DFT-r2SCAN gives the (102) surface plane of GdFeAl4 [Pmma] an E_surf of 1.5 J/m2.
DFT-r2SCAN predicts that the (121) surface plane of CuCrSnSe4 [Imma] has an E_surf of 0.5 J/m2.
DFT-PBEsol predicts that the (114) surface plane of CuAuSn [I4/mmm] has an E_surf of 1.0 J/m2.
DFT-r2SCAN predicts that the (111) surface plane of Ti6PtGa [Pm-3] has an E_surf of 2.1 J/m2.